Task: estimate the DFT-r2SCAN result for the Bi_Zn defect in ZnO (zinc monoxide) (spin-polarized, total moment 0 μB at charge state +3 and 1 μB at charge state +2) (remark: one charge would lose its carrier to a band).
Answer: mass-weighted lattice relaxation ΔQ between the +3 and +2 charge states 5.76 amu^½ Å and max. atomic displacement, +3/+2 0.60 Å

Q: What does DFT-r2SCAN give for single-layer SnS-type SnGeSe2 with upper Ge/Se and lower Sn/Se atoms (polar distortion along zigzag, clamped to the polar-phase lattice constants) (remark: not checked against measurements)?
A: The energy referenced to the polar state is 440.73 meV per 4-atom cell.

Task: estimate the r2SCAN with HSE06 band edges result for interstitial Cl in Ga3AlP4 (P-43m) (an ordered alloy) (remark: a lower state may be missing).
Answer: E(+/-) - E_VBM 1.43 eV and E_CBM - E(+/-) 0.85 eV

Q: What does r2SCAN on HSE06 geometries give for a Zr_La-Hf_La pair in hexagonal lanthanum sesquioxide (charge +1, spin 1/2, about Cs symmetry, nucleus: La with 7 O at 2.38 to 2.89 Å, 3.49 Å from the atom with the most spin, mean of 2 alike) (remark: this charge is never the stable one)?
A: The Voronoi spin population of the atom is 0.101 electrons.

Task: estimate the DFT-HSE06 result for the C_Sb defect in rhombohedral diantimony tritelluride (R-3m) (remark: an unsure finite-size correction; spin-orbit coupling matters here, and is left out; a charge may not be stable; this method missed its lab check).
Answer: E(+/0) - E_VBM 0.16 eV and E(0/-) - E_VBM 0.30 eV

Q: What does optB88-vdW on rev-vdW-DF2 geometries give for an ordered monolayer of the phosphonic acid C6H7O3P (R-PO(OH)2 → RPO3* + H2, R = phenyl) on clean Ir(111) (5.24 molecules per square nanometre, with 2 in the computational cell) (remark: not checked against measurements; a thicker slab probably binds a little more strongly)?
A: The reaction energy per molecule relative to the uncoated surface and gas-phase molecules (negative = favorable) is -1.52 eV.

Task: estimate the HSE06 on r2SCAN geometries result for an O atom (bonded to 2 In, 1 Ga and 1 Zn; 2.46 Å from the defect) at an O vacancy with two H 2.1 and 4.1 Å away (charge +2; as one H on metal and a hydroxyl; the missing O was bonded to 1 In and 2 Ga; the metals nearest to the vacant site are Ga at 2.4 Å, In at 2.5 Å, Ga at 2.6 Å, In at 3.2 Å and In at 3.3 Å) in amorphous phase of In-Ga-Zn-O with 3:2:1 cation stoichiometry (remark: such values missed their lab check; a learned potential made the glass).
Answer: ¹⁷O quadrupole coupling constant (C_Q) -4.08 MHz

Task: estimate the r2SCAN+rVV10 result for Hf0.5Zr0.5O2 (polar orthorhombic Pca2₁) doped with Be on 3.12% of the cation sublattice and charge-balanced by vacancies on 1.56% of O sites ((001) layer under equibiaxial strain of 0%, one Zr16Hf15BeO63 special quasi-random cell, domain-wall-free switching with interchange of spacer and polar sublayers).
Answer: transition-state volume per cation 33.51 Å^3 and computed bandgap (at the transition state) 4.5 eV

Task: estimate the DFT-HSE06 result for O at an interstitial site in amorphous InGaZnO4 formed by cooling at 270 K/ps (site that relaxes to a peroxide ion in charge state 0, with one O bonded to two Ga at 1.98 and 2.12 Å and the second O to two In at 2.09 and 2.22 Å, E_F = E_CBM, μ referenced to ½O2) (remark: a learned potential made the glass; not checked against measurements, and a related check on crystals missed; one site in one model; includes a lasting rearrangement of the glass).
Answer: charged-state formation energy (q = -2) -1.75 eV

Task: estimate the RPBE on rescaled rev-vdW-DF2 geometries result for outward diffusion of H at the Ru(10-10) surface (the most weakly bound atom of an adsorbed layer of 14.4 H atoms/nm² (10 per cell), with the others left on the surface, from its most stable site 2.15 to 4.3 Å deep to that up to 2.15 Å deep) (remark: not checked against measurements).
Answer: overall classical barrier height (ZPE excluded) 0.74 eV

Q: What does DFT-r2SCAN give for a single Rh interstitial in low-density amorphous SiO2 (in the 0 charge state, mean over the most stable site of each cell) (remark: not checked against measurements; the glass is a bond-switching model)?
A: The insertion energy relative to bulk Rh is 3.83 eV and the solution energy (atomic Rh reference) is -1.58 eV.

Task: estimate the RPBE on r2SCAN geometries result for Ir diffusion via vacancies in PtAl2 (platinum dialuminide) (Fm-3m) (at an Al lattice site with a paired Al vacancy, rich limits bounded by the pure elements or by spontaneously forming vacancies, no competing compounds included) (remark: the same calculation in r2SCAN missed its lab check; diffusion in real samples may be far faster).
Answer: Pt-rich activation energy for diffusion via equilibrium vacancies 1.92 eV and Al-rich activation energy for diffusion via equilibrium vacancies 3.24 eV

Q: What does DFT-HSE06 give for an Al atom (bonded to 6 O at 1.91 to 2.14 Å; 3.5 Å from the defect's centre; 4.6 Å into the amorphous Al2O3 from the other interface) at interstitial H (charge +1; 4.5 Å into the amorphous Al2O3 from the interface) in a stack of amorphous Al2O3 on β-Ga2O3(-201) (remark: one small model of the interface; the glass has partly ordered; includes a wider rearrangement of the stack)?
A: The IAO atomic charge of aluminum in the electronic ground state is 1.28 e.

Task: estimate the r2SCAN+rVV10 result for the reaction Mg(CNCH3)* + 2 Cl* → Mg vacancy + MgCl2(CNCH3)(g) at a top Mg atom (originally bonded to 5 Cl) on MgCl2(10-14) surface (1.56 nm² supercell) (remark: not checked against measurements).
Answer: desorption energy of the volatile etch product 3.16 eV

Q: What does rev-vdW-DF2 give for the dissociation of adsorbed SiFI3 into adsorbed SiI3 and F on Si/Ti-terminated C54 TiSi2(131) (a < b < c setting) (remark: this method missed its lab check; an adsorbate has partly split; close to its periodic image, so may depend on the cell's size; the path may rise further; it probably has a faster way to split; only an estimate, as no saddle converged)?
A: The activation energy (E_a) relative to the adsorbed reactant state is 0.61 eV.

Q: What does transition-state theory on rev-vdW-DF2 with r2SCAN+rVV10's prefactor give for a single Pt adatom on monolayer WS2 under 1.5% of biaxial tension (remark: the same calculation in r2SCAN+rVV10 missed its lab check on barriers)?
A: The adatom hop rate per path along the easy diffusion direction at 25 °C is 980 s⁻¹, the adatom hop rate per path along the easy diffusion direction at 100 °C is 90000 s⁻¹, the adatom hop rate per path along the easy diffusion direction at 250 °C is 1.6e+07 s⁻¹ and the adatom hop rate per path along the easy diffusion direction at 400 °C is 2.7e+08 s⁻¹.

Q: What does DFT-PBEsol give for bismuth- and potassium-codoped perovskite SrHfO3, 1 Bi and 1 K for Sr per 8 formula units (lowest in energy of the configurations tested, no applied stress, space group Pm, referred to pseudocubic axes a ≤ b ≤ c) (remark: the same calculation in PBEsol on the r2SCAN+rVV10 structure missed its lab check)?
A: The ε_∞,aa is 4.64, the relative permittivity at optical frequencies for E ∥ b is 4.65 and the ε_∞ along c is 4.65.

Q: What does scalar-relativistic PBE0 give for an isolated pair of neutral Re and Tl atoms (lowest electronic state found, classical scattering by the repulsive part of the potential, by centre-of-mass energy) (remark: not checked against measurements)?
A: The momentum-transfer cross section at 100 eV is 5.95 Å², the momentum-transfer cross section at 300 eV is 3.88 Å², the momentum-transfer cross section at 1000 eV is 2.29 Å² and the momentum-transfer cross section at 3000 eV is 1.34 Å².

Task: estimate the r2SCAN with half a core hole result for an O atom (of a hydroxyl; neighbours In at 2.13 Å (which has 6 O), In at 2.24 Å (6 O); H at 0.975 Å; 0.98 Å from the defect) at interstitial H (charge +1; as a hydroxyl; nearest metals In at 2.6 Å, In at 2.6 Å, In at 2.8 Å, Zn at 2.9 Å and Zn at 3.1 Å) in non-crystalline In-Zn oxide of metal composition In:Zn = 1:1 (broadened by 1 eV, energy scale aligned to the experimental peak of ZnO) (remark: such values missed their lab check; a learned potential made the glass).
Answer: rising-edge energy at 0.25 Mb in the O K-edge absorption spectrum 533.04 eV, O K-edge XAS intensity-weighted average energy (IWAE, 528–548 eV) 539.56 eV, 1st peak energy in O K-XANES (of 3 peaks) 534.9 eV, position of the 2nd of 3 oxygen K-edge absorption peaks 538.5 eV and energy position of peak 3 of 3 in the O K-edge absorption spectrum 545.8 eV

Task: estimate the PBEsol on HSE06 geometries result for Ru on Ti's site in rutile TiO2 (P42/mnm) (charge +3, spin 1/2, about Cs symmetry, nucleus: O with 3 Ti at 1.88 to 1.99 Å, 5.45 Å from the atom with the most spin, mean of 4 alike).
Answer: ¹⁷O isotropic hyperfine coupling constant -2.27 MHz, A_dip(¹⁷O) (A∥ = A_iso + 2A_dip) -0.21 MHz, ¹⁷O quadrupole coupling constant 1.07 MHz and Voronoi spin population of the atom 0.001 electrons

Task: estimate the DFT-r2SCAN result for a Zn atom (neighbours O at 1.94, 2.01 and 2.05 Å; H at 1.64 Å; nearest metal In at 3.10 Å; 1.64 Å from the defect) at an O vacancy with one H 4.0 Å away (charge -1; as H on metal; the missing O was bonded to 2 In and 2 Zn; the metals nearest to the vacant site are Ga at 1.6 Å, In at 1.6 Å, Zn at 2.1 Å, Ga at 3.2 Å and Zn at 3.4 Å) in amorphous phase of In-Ga-Zn-O with 3:1:1 cation stoichiometry (remark: not checked against measurements; a learned potential made the glass; it may ionize in a larger cell; metals trap two of the electrons, and in HSE06 such forms are almost never as stable as charge +1; without the cell's charged background, about 0.2 eV higher per unit of positive charge; with the core hole its sign may differ).
Answer: initial-state Zn 1s core-level binding energy shift relative to the Zn average in the defect-free film 0.17 eV and Zn 1s binding energy shift in the initial-state approximation, relative to the same atom without the defect 0.33 eV

Task: estimate the DFT-r2SCAN result for an O vacancy near the interface of HfO2 on GaAs(110) (0.8 Å into the amorphous HfO2 from interface 1, the upper (110) face of GaAs against HfO2, at a site bonded to 1 Ga + 2 Hf) (remark: one site in one model; the glass itself may hold the carrier; not converged with the cell's size; the same calculation in HSE06 missed its lab check).
Answer: 0/-2 trap level above the GaAs valence band edge 0.83 eV

Task: estimate the binary-encounter-Bethe (BEB) theory on G0W0 levels//ωB97X-D3(BJ) result for gaseous ZnH(OSiMe3) (name: hydrido(trimethylsiloxo)zinc) (remark: not checked against measurements).
Answer: σ_ion (total, electron impact, 100 eV) 17.4 Å², σ_ion (total, electron impact, 200 eV) 14.2 Å², σ_ion (total, electron impact, 500 eV) 8.72 Å² and σ_ion (total, electron impact, 1000 eV) 5.43 Å²

Task: estimate the r2SCAN molecular dynamics result for a recoiling Al atom in AlF3 (α-AlF3 structure, bonded to 6 F, 176-atom cell at 0 K, kicked about 3° off [0001], 52° from pointing at a bonded neighbour, on a line that passes 1.4 Å from the F atom 1.1 Å ahead, one trajectory after a recoil of 9.09 eV).
Answer: residual Al vacancy count 1, residual F vacancy count 0.00, total number of atoms left in interstitial, off-lattice or antisite positions 1, number of same-species replacements 0.00 and final PKA displacement 1.9 Å